the reaction 5/2 HfSi(s) + SiHCl3(g) → 7/4 HfSi2(s) + 3/4 HfCl4(g) + 1/2 H2(g) was studied in RPBE//rev-vdW-DF2 (remark: this method missed its lab check, putting depositions too far uphill), where its electronic contribution to the reaction energy equals -0.88 eV, its Gibbs free energy change at 200 °C for gaseous reactants and products each at 1 bar equals -1.08 eV, its Gibbs free energy change at 300 °C for gaseous reactants and products each at 1 bar equals -1.11 eV and its Gibbs free energy change at 400 °C for gaseous reactants and products each at 1 bar equals -1.15 eV.

heavily Si-doped γ-InSe (R3m), [Si] = 1.1×10²¹ cm⁻³ (6.25% of In sites) (layered bulk, q = 0 dopants in a periodic supercell, site adjacent to 3 Se and 1 In on the +z side of its layer, cell fixed at the host r2SCAN+rVV10 lattice, dopant site 3m, spin-orbit coupling not included) was studied in TASK on r2SCAN+rVV10 geometries (remark: not checked against measurements; another form is close in energy, and other methods may prefer it; its carriers are neither clearly free nor bound; the conduction band edge is ill-defined), where its ΔE of the lowest split CBM level (doped minus undoped) equals -0.414 eV, its Bloch spectral weight of the lowest-lying level of the split CB edge equals 60 %, its doping-induced shift of the second-lowest level of the split conduction band edge equals 0.336 eV and its unfolding weight of the second CBM sublevel in order of increasing energy equals 34 %.

Within DFT-PBEsol, the band of the Hf-N stretch of N bonded to two C and Hf (mixed with the rock of CH3 bonded to N; symmetric N-C stretch of CH3 bonded to N; one mode per cell) at the reacting site after the step Hf(NMe2)4 → Hf(NMe2)3* + NMe2* on clean germanium (100) surface with p(2×2) dimer buckling (cell area 1.3 nm²) (remark: not checked against measurements; another conformer than in r2SCAN+rVV10; the product may have lower forms; rough, from few k-points) is found to have an IR intensity per cell summed over both in-plane directions of 70 km/mol.

aqueous-phase scission of the hafnium–oxygen bond in Hf(OH)3-OHf(OH)3 (a molecular model for HfO2) by H3PO4 (1 explicit waters added, 1 mol/L etchant, incoming group attaches to the metal first) was studied in LC-ωPBE-D3(BJ)/SMD//B3LYP-D4 (remark: this method missed its lab check; the metal has fewer neighbors than in many solids, so may react far more easily than its film; the metal may hold too few waters; ωB97M-V's barriers on metals are below measured ones; forms with a further bridge, which can be much lower, were left out), where its overall free-energy barrier ΔG‡ (25 °C, largest climb from the reactants or any earlier minimum, even an off-pathway one) equals 54.9 kJ/mol and its log10 of the Eyring rate constant per bond (s⁻¹) at 25 °C and 1 M etchant equals 3.2.

interstitial H near the interface of SiO2 on the polar faces of 4H-SiC (model 3) (5.0 Å into the amorphous SiO2 from interface 1, the Si face, (0001), of 4H-SiC against SiO2, bonded to 1 O at charge +1, bonded to 1 Si at charge -1) was studied in hybrid DFT (HSE06) (remark: one site in one model; a metastable level; this method missed its lab check; includes rebonding), where its total mass-weighted displacement, +1/0 equals 3.6 amu^½ Å.

Within r2SCAN+rVV10//rev-vdW-DF2, the reaction Sc(N(CH3)2)3(g) + SiHCl3(g) → ScSi(s) + 14/5 CH3NCH2(g) + 1/5 HCN(g) + 1/2 H2(g) + 1/5 CH4(g) + 3 HCl(g) (remark: this method missed its lab check, putting depositions too far uphill) is found to have an electronic contribution to the reaction energy of 5.54 eV, a Gibbs free energy change at 200 °C for gaseous reactants and products each at 1 bar of 1.95 eV, a Gibbs free energy change at 300 °C for gaseous reactants and products each at 1 bar of 1.30 eV and a Gibbs free energy change at 400 °C for gaseous reactants and products each at 1 bar of 0.65 eV.

Within PBEsol on r2SCAN geometries, a cadmium interstitial (Cd_i) in MoSi2 (I4/mmm) (remark: not checked against measurements; may not be converged with the cell's size; a lower, disordered structure isn't counted; it pushes an atom of Si off its site) is found to have a dissolution energy of Cd, referenced to bulk Cd of 7.22 eV.

Al(CH3CH(CH2)CH3)(Me-amd) adsorbed on Al-terminated Ni2Al3(10-11) (Me-amd: N,N'-dimethylacetamidinate) was studied in rev-vdW-DF2, where its adsorption-induced work function shift Δφ for a surface area of 1.93 nm² per adsorbate equals -0.30 eV and its highest-frequency harmonic mode of the adsorbate equals 3004 cm⁻¹.

An O atom (bonded to 3 In and 1 Zn at 2.13 to 2.33 Å) in indium zinc oxide (amorphous, 1 In per 2 Zn) (quenched sample no. 7, free of defects) was studied in LAK on r2SCAN geometries (remark: such values missed their lab check; a learned potential made the glass), where its ¹⁷O quadrupolar coupling constant C_Q equals -2.76 MHz.

the reaction Ni(CH2CHCH2)(Cp)* → Ni(CH2CHCH2)* + (Cp)* on Al/Ni-terminated NiAl(110) precovered with 5.3 CH3 per nm² (0.94 nm² cell) was studied in rev-vdW-DF2 (remark: this method missed its lab check on clean surfaces' barriers; the saddle has no imaginary mode on a rigid slab; a lower path may have been missed; DFT didn't follow the whole path), where its E_TS − E_IS, with the adsorbed reactant as initial state equals 1.13 eV and its E_TS − E(gas-phase reactant) equals 0.47 eV.

Within DFT (LDA), the perovskite compound GdScO3 (+2% biaxial strain in the (110) film plane, Pnma symmetry, axes of the pseudocubic cell with a ≤ b) (remark: the same calculation in PBEsol on the r2SCAN+rVV10 structure missed its lab check) is found to have an electronic contribution to the permittivity along a of 4.93, a high-frequency dielectric constant along b of 4.93 and an ε^∞_cc of 4.68.

the elementary step CH2CH* → CH2* + CH* on HfN(100) with mixed Hf/N termination was studied in RPBE//rev-vdW-DF2 (remark: not checked against measurements), where its reaction energy relative to isolated adsorbed species, without coadsorbate interactions equals 1.31 eV.

A C atom (bonded to 3 H and Si; one of 2 alike) of intact adsorbed SiMe2(NMe2)2 on hydroxylated anatase TiO2(001) at a terminal OH coverage of 4.7 nm⁻² (surface concentration Γ = 0.78 nm⁻²) was studied in r2SCAN ΔSCF on r2SCAN+rVV10 geometries (remark: its lab check passed, but had no case like this; the real surface's full reconstruction is left out; at best metastable, as a reacted form is lower), where its C 1s binding energy (referenced to the vacuum level of the adsorbate-free surface, calibrated to one measured line) equals 289.20 eV.

The reaction N2H4(g) → N2H3* + H* (dissociative adsorption; N2H3 goes to the In rest atom and H to the In adatom) at an adatom and the nearest rest atom (bare In and bare In) on bare InN(0001)-2×2 surface with In adatoms (1.30 nm² surface cell) was studied in RPBE//r2SCAN+rVV10 (remark: not checked against measurements; a structure isn't fully relaxed; its electronic state is in doubt; the surface has already gained unpaired spins), where its energy of adsorption before reaction, with negative values for bound states equals -0.86 eV.

Ge–O bond cleavage in Ge(OH)3-OSiH3 (a cluster model of SiGe oxide) by H3PO4 in aqueous solution (etchant 1 mol dm⁻³, 1 additional explicit solvent water, associative mechanism) was studied in ωB97M-V/C-PCM//B3LYP-D4 (remark: this method missed its lab check; the change with temperature is unreliable), where its log10 of the Eyring rate constant per bond (s⁻¹) at 80 °C and 1 M etchant equals 5.3 and its log10 of the Eyring rate constant per bond (s⁻¹) at 160 °C and 1 M etchant equals 4.6.

The 72 Ga atoms in amorphous Ga2O3 (defect-free, quenched sample 8) was studied in LAK on r2SCAN geometries (remark: such values missed their lab check; a learned potential made the glass), where its absolute gallium-71 quadrupolar coupling C_Q averaged over all gallium atoms equals 17.1 MHz, its ⁷¹Ga QCC C_Q (mean magnitude over the 38 atoms with oxygen coordination number 4) equals 17.4 MHz, its ⁷¹Ga QCC C_Q (mean magnitude over the 28 atoms with oxygen coordination number 5) equals 17.5 MHz and its ⁷¹Ga QCC C_Q (mean magnitude over the 6 atoms with oxygen coordination number 6) equals 13.3 MHz.